Formula; System; Functional; Remark; Result
otherwise clean Ge(001)-2×1 under +1.5% in-plane strain; "reaction SiH2Cl* → SiH2* + Cl* (decomposition of an adsorbed fragment; the group's Cl moves to a surface Ge atom that is three or more bonds from its site, and its Si atom bonds to a surface Ge atom that is two bonds from its site) at the two atoms of one dimer (Ge-SiH2Cl and Ge-Cl), cell cross-section 2.64 nm² parallel to the surface"; RPBE//r2SCAN+rVV10; "not checked against measurements; a state with two lone dangling bonds may have a lower, spin-polarized form"; reaction energy (negative = exothermic) 0.65 eV
elementary step cyclo[C(CH2O)CHCHCHCH]* → cyclo[C(CHO)CHCHCHCH]* + H* on the Ir(100) surface; -; optB88-vdW//rev-vdW-DF2; not checked against measurements; surface reaction energy ΔE, each adsorbate in its own cell 0.01 eV
H loss from adsorbed SiH3CH3 to give SiH2CH3* and H* on the Ni/Si termination of NiSi(111) after preadsorption of 8.6 CO/nm²; 1.16 nm² of surface per periodic cell; optB88-vdW//rev-vdW-DF2; "not checked against measurements; the surface itself rearranges; the layer rearranges into a higher form than its reference, and a lower one may exist"; surface reaction energy ΔE, each adsorbate in its own cell -0.22 eV
surface decomposition of Al(CH2CHCH2)I2* to Al(CH2CHCH2)I* + I* on the Al termination of Ni2Al3(10-11); -; r2SCAN+rVV10//rev-vdW-DF2; this method puts whole depositions too far uphill; surface reaction energy ΔE, each adsorbate in its own cell -0.49 eV
otherwise H-covered Ge(001)-2×1; reaction H* + Br* → HBr(g) (recombinative desorption) at the two atoms of one dimer (Ge-H and Sn-Br), 2.56 nm² cell; HSE06-D3(BJ)//r2SCAN+rVV10; not checked against measurements; "ΔE_rxn (separated products) 2.17 eV; pre-desorption reaction energy (to adsorbed products) 1.82 eV; product desorption energy 0.35 eV"
amorphous hydrogenated silicon carbide (a-SiC:H) containing 42 at.% hydrogen (Si40C44H60 model); reaction Si-Si + H2S → Si-SH + H-Si of one molecule with one Si-Si bond, at one 2.21 Å bond picked for a low transition state, with the attacked Si bonded to 1 H, 2 C and 1 Si, and the leaving Si to 3 C and 1 Si at angles of 88°, 100° and 115° to the bond; PBE0-D3(BJ) on r2SCAN+rVV10 geometries; "the same calculation in r2SCAN+rVV10 missed its lab check on reaction energies; the glass is a bond-switching model; other bonds change too; the attacked bond doesn't fully break"; energy change on reaction, starting from the free gas and the gas-free glass (negative when favoured) 0.90 eV
AlH3Cl* + NiCl* -> AlH2Cl* + NiHCl* on Al-terminated NiAl (100); -; optB88-vdW//rev-vdW-DF2; this method puts whole depositions too far uphill; surface reaction energy ΔE, each adsorbate in its own cell -0.14 eV
silicon-rich hydrogenated amorphous silicon nitride (SiN:H) with 13% H (modelled as Si52N56H16); reaction Si-Si + HCl → Si-Cl + H-Si of one molecule with one Si-Si bond, at one 2.41 Å bond picked as typical, with the attacked Si bonded to 1 H, 2 N and 1 Si, and the leaving Si to 3 N and 1 Si at angles of 107°, 110° and 111° to the bond; rev-vdW-DF2 on r2SCAN+rVV10 geometries; "the same calculation in r2SCAN+rVV10 missed its lab check on reaction energies; the glass is a bond-switching model"; energy change on reaction, starting from the free gas and the gas-free glass (negative when favoured) 0.48 eV
SiF4* dissociation to SiF3* + F* over Si-precovered, Si-terminated tetragonal WSi2(112) (14.5 adatoms/nm²); 1.24 nm² of surface per periodic cell; optB88-vdW//rev-vdW-DF2; "not checked against measurements; an adsorbed state may be short-lived; the surface itself rearranges; the search may have missed a lower arrangement of the layer"; surface reaction energy ΔE, each adsorbate in its own cell -1.17 eV
(001)-(2×1) surface of Si with a Ge surface layer one atom thick, clean away from the reaction site; "reaction SiH2Cl* → SiHCl* + H* (decomposition of an adsorbed fragment; the group's H moves to a surface Ge atom that is two bonds from its site) at the two atoms of one dimer (Ge-SiH2Cl and Ge-Cl), cell cross-section 2.36 nm² parallel to the surface"; RPBE//r2SCAN+rVV10; "not checked against measurements; the reference surface relaxed to a lower form"; "reaction energy (negative = exothermic) 1.17 eV; reaction energy to the product, at the best site found -0.14 eV"
elementary step CH3CH* → CH2CH* + H* on the Al/Cu-terminated θ-CuAl2(101) surface; -; r2SCAN+rVV10//rev-vdW-DF2; not checked against measurements; surface reaction energy ΔE, each adsorbate in its own cell -0.13 eV
reaction W(CH3)6* + H* → W(CH3)5* + CH4* on the W(110) surface; -; RPBE//rev-vdW-DF2; this method puts whole depositions too far uphill; surface reaction energy ΔE, each adsorbate in its own cell -2.66 eV
Pt(CH2CHCH2)(CH2CHCH)* dissociation into Pt(CH2CHCH2)* and CH2CHCH* on Pt(111); -; RPBE//rev-vdW-DF2; this method puts whole depositions too far uphill; surface reaction energy ΔE, each adsorbate in its own cell -0.13 eV
porous OSG low-k dielectric (SiCOH) with Si:CH3 = 3:2 (represented by Si27C18O45H54); reaction Si-CH3 + H2S → Si-SH + CH4 of one molecule with one Si-CH3 bond, at one 1.84 Å bond picked as typical, with the attacked Si bonded to O at 1.62, O at 1.62, O at 1.64 and C at 1.84 Å, and the leaving C to H at 1.09, H at 1.09, H at 1.09 and Si at 1.84 Å at angles of 111°, 111° and 111° to the bond; r2SCAN+rVV10; "this method missed its lab check on reaction energies; the glass is a bond-switching model"; reaction energy E_rxn (w.r.t. the isolated molecule and bare glass, by-product outgassed, negative if downhill) -0.61 eV
TiSi2O6 in non-crystalline form; reaction Ti-O + NH3 → Ti-NH2 + H-O of one molecule with one Ti-O bond, minimum over the sampled bonds of this type; PBE0-D3(BJ) on r2SCAN+rVV10 geometries; "the same calculation in r2SCAN+rVV10 missed its lab check on reaction energies; a learned potential made the glass; the search is unsure in glasses with a metal"; energy change on reaction, starting from the free gas and the gas-free glass (negative when favoured) -1.09 eV
the reaction CH3NC(CH3)(O)NCH3* → CH3NC(CH3)O* + CH3N* on Cu(111); -; r2SCAN+rVV10//rev-vdW-DF2; not checked against measurements; surface reaction energy ΔE, each adsorbate in its own cell -1.45 eV
the reaction SiH2Cl2* → SiH2Cl* + Cl* on Si-terminated MnP-type RhSi(011) (axes b < a < c) precovered with 4.4 PF3 per nm²; 1.58 nm² cell; rev-vdW-DF2; not checked against measurements; surface reaction energy ΔE, each adsorbate in its own cell -0.43 eV
bond cleavage in adsorbed CH3OH yielding CH3O* + H* on the Mo/Si termination of tetragonal MoSi2(110); -; optB88-vdW//rev-vdW-DF2; not checked against measurements; surface reaction energy ΔE, each adsorbate in its own cell -0.38 eV
clean nickel (111) surface; reaction SiH4 → SiH3* + H* (dissociative adsorption), cell cross-section 0.83 nm² parallel to the surface; RPBE//r2SCAN+rVV10; not checked against measurements; energy of the product relative to the separated reactants -1.23 eV
the reaction HCOOH* → HCO* + OH* on Ru(0001) precovered with 2.0 CH2CHCHCH2 per nm²; 1.02 nm² cell; r2SCAN+rVV10//rev-vdW-DF2; "not checked against measurements; an adsorbed state may be short-lived"; surface reaction energy ΔE, each adsorbate in its own cell -0.61 eV
splitting of SiH3CH3* into CH3* and SiH3* on the silicon-terminated (10-12) face of NbSi2 already carrying 16.3 adsorbed fluorine atoms per square nanometer; 1.53 nm² of surface per periodic cell; rev-vdW-DF2; "not checked against measurements; the surface itself rearranges; it may split as it lands; the layer rearranges into a higher form than its reference, and a lower one may exist; the layer has a lower arrangement that the search missed; may include a further rebuilding of the surface"; surface reaction energy ΔE, each adsorbate in its own cell 0.68 eV
the reaction CH2C(O)O* + O* → CHC(O)O* + OH* on Rh(100); -; RPBE//rev-vdW-DF2; not checked against measurements; surface reaction energy ΔE, each adsorbate in its own cell -0.10 eV
otherwise clean GaP(001)-(2×4) with mixed dimers; reaction Cl* + H* → HCl(g) (recombinative desorption) at the two atoms of one dimer (Ga-Cl and P-H), calculated in a cell of 2.36 square nanometers; HSE06-D3(BJ)//r2SCAN+rVV10; not checked against measurements; reaction energy to the separated products 1.71 eV
clean InN(000-1)-(2×2) surface with In adatoms; "reaction HCl(g) → Cl* + H* (dissociative adsorption; Cl goes to the In adatom and H to the N rest atom) at an adatom and the nearest rest atom (bare In and bare N), cell cross-section 1.30 nm² parallel to the surface"; r2SCAN+rVV10; not checked against measurements; energy of the product relative to the separated reactants -3.80 eV
ALD surface step H2O* + Cl* → HCl* + OH* on Mo(110) with 5.3 nm⁻² of preadsorbed Cl; 1.12 nm² of surface per periodic cell; RPBE//rev-vdW-DF2; "not checked against measurements; the layer rearranges into a higher form than its reference, and a lower one may exist; an adsorbed state may be short-lived"; surface reaction energy ΔE, each adsorbate in its own cell 0.80 eV
C–C bond scission (C2* → 2 C*) on the Al–Ru-terminated (110) surface of RuAl; -; rev-vdW-DF2; not checked against measurements; surface reaction energy ΔE, each adsorbate in its own cell -0.73 eV
the reaction Hf(CH3NCH2)(N(CH3)2)3* → Hf(N(CH3)2)3* + CH3NCH2* on Si-terminated HfSi(210) (axes b < c < a); -; r2SCAN+rVV10//rev-vdW-DF2; this method puts whole depositions too far uphill; surface reaction energy ΔE, each adsorbate in its own cell -0.04 eV
surface reaction SiH3CH3* → SiH2CH3* + H* over PtSi(011), Si-terminated, axes b < a < c, with a preadsorbed Si density of 15.8 per nm²; 1.58 nm² of surface per periodic cell; r2SCAN+rVV10//rev-vdW-DF2; "not checked against measurements; the surface itself rearranges; the layer rearranges into a lower form than its reference; an adsorbed state may be short-lived; the search may have missed a lower arrangement of the layer"; surface reaction energy ΔE, each adsorbate in its own cell -1.23 eV
the reaction SiBrCl* → SiBr* + Cl* on Si-terminated ZrSi2(021) (axes c < a < b); -; RPBE//rev-vdW-DF2; not checked against measurements; surface reaction energy ΔE, each adsorbate in its own cell -0.81 eV
(111)-oriented bixbyite In2O3 with a clean surface; ligand transfer O* + SOBr2 → O-SOBr* + Br*, which hands Br to a top In atom (originally bonded to 5 O), simulation cell with a 1.78 nm² cross-section parallel to the surface; r2SCAN+rVV10; "not checked against measurements; the ligand ends on another atom"; reaction energy ΔE = E(product) − E(separated reactants), most favorable site found -2.96 eV
the reaction acac* → CH3C(CH)O* + CH3CO* on Al/Cu-terminated η2-CuAl(001) (axes b < c < a); acac: acetylacetonate; r2SCAN+rVV10//rev-vdW-DF2; not checked against measurements; surface reaction energy ΔE, each adsorbate in its own cell 0.18 eV
hydroxylated m-HfO2(-111) slab carrying 2.3 terminal OH, 2.3 bridging OH and 2.3 H2O per square nanometre; "reaction O-H* + Si2Cl6 → O-Si(SiCl3)Cl2* + HCl (first ligand exchange; SiCl3 = trichlorosilyl), calculated in a cell of 1.31 square nanometers"; rev-vdW-DF2//r2SCAN+rVV10; not checked against measurements; reaction energy at the best site found, after byproduct desorption and relative to the separated reactants -0.74 eV